Calculated properties

Crystal; Space group; System; Functional; Remark; Static dielectric constant; observed
MgAl2O4 spinel; Fd-3m, cubic; under uniaxial strain of -1.2% in the [111] direction; r2SCAN meta-GGA; -; 7.8; unstrained MgAl2O4 (Fd-3m): static permittivity 8.5 (ceramic, microwave frequency)
CaLaAsTe; R3m, rhombohedral; -; r2SCAN meta-GGA; -; 17.7; -
ordered Sc0.25Ga0.25Al0.5N; Cmmm, orthorhombic; -; DFT (PBEsol); -; 32.4; -
GaAl2BP4; Pm, monoclinic; -; r2SCAN meta-GGA; doubtful; 10.3; -
K2CdZrO4; I-4; -; r2SCAN+D3(BJ)-ATM; -; 9.2; -
Li2TlPO4; I-42m, tetragonal; -; DFT (PBEsol); -; 13.2; -
MgY4Se7; Cm, monoclinic; +3% uniaxial deformation along [010], cell otherwise fixed; DFT (PBEsol); doubtful; 21.7; -
MgZn5S2Se2Te2; P1, triclinic; -; r2SCAN meta-GGA; -; 9.4; -
WN2; P-6m2, hexagonal; -; DFT (PBEsol); -; 13.7; -
RbLiCdSe2; I-4m2, tetragonal; -; DFT (PBEsol); -; 11.2; -
ordered Al0.5InGa0.5SSe2; P1, triclinic; -; DFT (PBEsol); doubtful; 11.5; -
KPdO6Br; P312; -; DFT (PBEsol); -; 8.7; -